DFT results

When Zn2VO4 (space group Imma) (transition: Néel) is calculated with r²SCAN, the energy cost of spin disorder is 11 meV per spin, the retention of local moment size upon spin disordering is 102 % and the pressure difference Δp (magnetically disordered minus ordered) is 0.1 GPa.